First-principles data

bare Ru(0001) surface, surface Ru atom (bonded to H and 9 Ru; level with the adsorbate-free surface's top heavy atom; one of 3 alike) beside reacted HCl (split into Cl (on Ru) and H (on Ru)), surface coverage 0.99 nm⁻² by r²SCAN on r²SCAN+rVV10 geometries (remark: other products may be lower) => ground-state QTAIM charge of Ru 0.03 e, Q_Bader of Ru (final state, incl. core-hole charge) -0.26 e
bare RuAl(110), surface Ru atom (bonded to H, 6 Al and 4 Ru; 0.1 Å above the adsorbate-free surface's top heavy atom; one of 2 alike) beside reacted BuSH (split into C4H9S (on Ru) and H (on Ru)), coverage 1.00 per nm² by r²SCAN on r²SCAN+rVV10 geometries (remark: other products may be lower) => ground-state QTAIM charge of Ru -1.67 e, Q_Bader of Ru (final state, incl. core-hole charge) -1.52 e